Computed values

formula  symmetry  theory  remark  mixing energy relative to Zr2Sn3S5Se5 and Hf2Sn3S5Se5 in the P3m1 structure [meV atom⁻¹]
HfZrSn3S5Se5  #156  r2SCAN+rVV10  doubtful: it includes the strain energy of another functional's geometry  1.180